Computed values

Q: What does r2SCAN+rVV10 give for the 197Au Mössbauer spectrum of AuSbTe (P2_1/c)?
A: The quadrupole splitting ΔEQ of Au is 3.17 mm/s, the main component Vzz of the EFG tensor at Au is 29.0 ×10²¹ V/m² and the ηQ(Au) is 0.44.

Task: estimate the DFT (r2SCAN) result for the 193Ir Mössbauer spectrum of IrPt2Zn5 intermetallic (I4/mmm).
Answer: quadrupole splitting ΔEQ of Ir -1.60 mm/s, main component Vzz of the EFG tensor at Ir -10.4 ×10²¹ V/m² and ηQ(Ir) 0.00

Q: What does DFT (r2SCAN) give for the 197Au Mössbauer spectrum of La3Mg3Pt2Au (P-62m)?
A: The quadrupole splitting ΔEQ of Au is 0.63 mm/s, the main component Vzz of the EFG tensor at Au is 5.90 ×10²¹ V/m² and the ηQ(Au) is 0.00.

Task: estimate the DFT (r2SCAN) result for the 197Au Mössbauer spectrum of Ca6IrAu intermetallic (P-31c).
Answer: quadrupole splitting ΔEQ of Au 0.36 mm/s, main component Vzz of the EFG tensor at Au 3.38 ×10²¹ V/m² and ηQ(Au) 0.00

Q: What does DFT (r2SCAN) give for the 197Au Mössbauer spectrum of AgAu2Bi intermetallic (P4/mmm)?
A: The quadrupole splitting ΔEQ of Au is -1.09 mm/s, the main component Vzz of the EFG tensor at Au is -10.3 ×10²¹ V/m² and the ηQ(Au) is 0.00.

Task: estimate the r2SCAN+rVV10 result for the 197Au Mössbauer spectrum of La2AuTe4 (P21/m).
Answer: quadrupole splitting ΔEQ of Au 1.75 mm/s, main component Vzz of the EFG tensor at Au 16.1 ×10²¹ V/m² and ηQ(Au) 0.41

Task: estimate the DFT (r2SCAN) result for the 197Au Mössbauer spectrum of zirconium gold indium carbide (Zr4AuInC2) (P-6m2).
Answer: quadrupole splitting ΔEQ of Au -3.18 mm/s, main component Vzz of the EFG tensor at Au -30.0 ×10²¹ V/m² and ηQ(Au) 0.00

Q: What does DFT (r2SCAN) give for the 197Au Mössbauer spectrum of lanthanum gold oxide (LaAuO2) (R-3m)?
A: The quadrupole splitting ΔEQ of Au is -4.66 mm/s, the main component Vzz of the EFG tensor at Au is -44.0 ×10²¹ V/m² and the ηQ(Au) is 0.00.

Q: What does r2SCAN+rVV10 give for the 193Ir Mössbauer spectrum of barium iridium bismuth nitride (Ba2IrBiN) (P4/mmm)?
A: The quadrupole splitting ΔEQ of Ir is -9.70 mm/s, the main component Vzz of the EFG tensor at Ir is -62.9 ×10²¹ V/m² and the ηQ(Ir) is 0.00.

Q: What does r2SCAN+rVV10 give for the 197Au Mössbauer spectrum of AuSe6Cl2 (P-1)?
A: The quadrupole splitting ΔEQ of Au is 2.18 mm/s, the main component Vzz of the EFG tensor at Au is 20.5 ×10²¹ V/m² and the ηQ(Au) is 0.12.

Q: What does DFT (r2SCAN) give for the 193Ir Mössbauer spectrum of Mg4IrIn intermetallic (C2/c)?
A: The quadrupole splitting ΔEQ of Ir is -5.87 mm/s, the main component Vzz of the EFG tensor at Ir is -38.0 ×10²¹ V/m² and the ηQ(Ir) is 0.12.

Task: estimate the DFT (r2SCAN) result for the 193Ir Mössbauer spectrum of Y2Ni3IrAs4 (P-4m2).
Answer: quadrupole splitting ΔEQ of Ir -1.71 mm/s, main component Vzz of the EFG tensor at Ir -11.1 ×10²¹ V/m² and ηQ(Ir) 0.00

Q: What does DFT (r2SCAN) give for the 193Ir Mössbauer spectrum of IrAgZn6 intermetallic (Pmm2)?
A: The quadrupole splitting ΔEQ of Ir is 1.20 mm/s, the main component Vzz of the EFG tensor at Ir is 7.16 ×10²¹ V/m² and the ηQ(Ir) is 0.73.

Q: What does DFT (r2SCAN) give for the 197Au Mössbauer spectrum of yttrium manganese gold carbide (Y2MnAuC) (P4/mmm)?
A: The quadrupole splitting ΔEQ of Au is 0.95 mm/s, the main component Vzz of the EFG tensor at Au is 8.99 ×10²¹ V/m² and the ηQ(Au) is 0.00.

Task: estimate the DFT (r2SCAN) result for the 197Au Mössbauer spectrum of IrAu2Zn8 intermetallic (Immm).
Answer: quadrupole splitting ΔEQ of Au 1.28 mm/s, main component Vzz of the EFG tensor at Au 11.8 ×10²¹ V/m² and ηQ(Au) 0.40

Q: What does DFT (r2SCAN) give for the 197Au Mössbauer spectrum of Sc8RhAu2 intermetallic (C2/m)?
A: The quadrupole splitting ΔEQ of Au is -2.07 mm/s, the main component Vzz of the EFG tensor at Au is -18.7 ×10²¹ V/m² and the ηQ(Au) is 0.52.

Task: estimate the DFT (r2SCAN) result for the 197Au Mössbauer spectrum of Ca2AuZn intermetallic (P2_1/m).
Answer: quadrupole splitting ΔEQ of Au 1.61 mm/s, main component Vzz of the EFG tensor at Au 13.4 ×10²¹ V/m² and ηQ(Au) 0.93

Q: What does DFT (r2SCAN) give for the 197Au Mössbauer spectrum of vanadium copper gold carbide (V4CuAuC2) (P-6m2)?
A: The quadrupole splitting ΔEQ of Au is -1.98 mm/s, the main component Vzz of the EFG tensor at Au is -18.7 ×10²¹ V/m² and the ηQ(Au) is 0.00.

Q: What does DFT (r2SCAN) give for the 193Ir Mössbauer spectrum of BaNiIrZn intermetallic (R3m)?
A: The quadrupole splitting ΔEQ of Ir is 1.94 mm/s, the main component Vzz of the EFG tensor at Ir is 12.6 ×10²¹ V/m² and the ηQ(Ir) is 0.00.

Task: estimate the DFT (r2SCAN) result for the 193Ir Mössbauer spectrum of SrIrZn2 intermetallic (R3m).
Answer: quadrupole splitting ΔEQ of Ir 2.85 mm/s, main component Vzz of the EFG tensor at Ir 18.5 ×10²¹ V/m² and ηQ(Ir) 0.00

Q: What does DFT (r2SCAN) give for the 193Ir Mössbauer spectrum of barium iridium oxide (Ba3Ir2O9) (R-3c)?
A: The quadrupole splitting ΔEQ of Ir is -0.11 mm/s, the main component Vzz of the EFG tensor at Ir is -0.68 ×10²¹ V/m² and the ηQ(Ir) is 0.00.

Q: What does DFT (r2SCAN) give for the 197Au Mössbauer spectrum of Na2AuP (Cmcm)?
A: The quadrupole splitting ΔEQ of Au is -5.83 mm/s, the main component Vzz of the EFG tensor at Au is -53.6 ×10²¹ V/m² and the ηQ(Au) is 0.38.

Task: estimate the DFT (r2SCAN) result for the 197Au Mössbauer spectrum of Mg2PtAu (P4/mmm).
Answer: quadrupole splitting ΔEQ of Au 0.19 mm/s, main component Vzz of the EFG tensor at Au 1.76 ×10²¹ V/m² and ηQ(Au) 0.00

Q: What does DFT (r2SCAN) give for the 193Ir Mössbauer spectrum of MoRh6Ir2 intermetallic (C2/m)?
A: The quadrupole splitting ΔEQ of Ir is -0.38 mm/s, the main component Vzz of the EFG tensor at Ir is -2.38 ×10²¹ V/m² and the ηQ(Ir) is 0.43.